DFT results

Formula; Symmetry; Case; Method; Remark; Result
trigonal CsLiAg2Te2; P-3m1, trigonal; -; MS-PBEl; -; formation energy -0.6 eV per atom
monoclinic SrTe2; C2/c, monoclinic; -; HSE12; -; calculated band gap 1.0 eV
tetragonal AuPd2Sn; P4/mmm, tetragonal; -; PBEsol; -; "density 13.35 g/cm³; mean distance to the nearest neighbour 2.827 Å; lattice constant a 4.121 Å; lattice constant c 3.872 Å; mean distance from the Pd site to its 12 nearest neighbours 2.856 Å"
Nb3VW2; P3m1; -; r2SCAN; -; volume 16 Å³ per atom
orthorhombic Mg3CdSe4; Cmmm, orthorhombic; at the lattice parameters of Mg3ZnSe4; PBEsol; -; lowest optical phonon at the zone centre (negative if imaginary) 55.82 cm⁻¹
orthorhombic KTlInTaSe4; I222, orthorhombic; -; N12; -; formation energy -0.6 eV per atom
cubic MgTaIrZn; F-43m, cubic; -; optB88-vdW; without LO-TO splitting; highest zone-center phonon 294 cm⁻¹
monoclinic Cd3BiClI2; Pm, monoclinic; -; B1WC; -; calculated band gap 0.8 eV